When Sn2Te5 (C2/m, no. 12) is calculated with hybrid DFT (HSE06), the calculated least direct gap is 0.81 eV and the calculated band gap with spin-orbit coupling is 0.31 eV. We ran hybrid DFT (HSE06) on HSiAsO3 (Pnma, no. 62) and found that its calculated least direct gap is 6.17 eV.